Calculated properties

At the DFT-r2SCAN level, an O atom (bonded to 2 In and 2 Zn; 3.60 Å from the defect) at interstitial H (charge +1; as a hydroxyl; nearest metals Zn at 2.4 Å, Ga at 2.4 Å, In at 2.4 Å, Zn at 2.6 Å and In at 2.7 Å) in amorphous multicomponent oxide with In, Ga and Zn cations in a mole ratio of 2:1:3 (remark: not checked against measurements; a learned potential made the glass; includes a lasting rearrangement of the glass; without the cell's charged background, about 0.2 eV higher per unit of positive charge; with the core hole its sign may differ) shows an initial-state O 1s binding energy relative to the average for oxygen in the defect-free film of -0.02 eV and an initial-state O 1s core-level binding energy shift relative to the same atom in the defect-free structure of 0.32 eV.
According to ωB97M-V/SMD//B3LYP-D4, the GeF3-NH2 + H2O reaction (aq, Ge–N cleavage, cluster model of oxidized Ge nitride surface) (3 additional explicit water molecules, pure water, associative mechanism) (remark: this method missed its lab check) has a reactant-complex free energy at 25 °C, referenced to the free reactants of 27.1 kJ/mol, a relative Gibbs energy of intermediate 1 (adduct, 25 °C, separated reactants = 0) of -18.9 kJ/mol, a relative Gibbs energy of TS2 (hydrogen transfer, 25 °C, separated reactants as zero) of -14.4 kJ/mol, a ΔG of the second intermediate vs. separated reactants (adduct, 25 °C) of -21.7 kJ/mol, a relative free energy of TS3 (2 H transfers, 25 °C, isolated reactants = 0) of -16.5 kJ/mol and a Gibbs free energy of the third intermediate (adduct) relative to the separated reactants at 25 °C of -53.4 kJ/mol.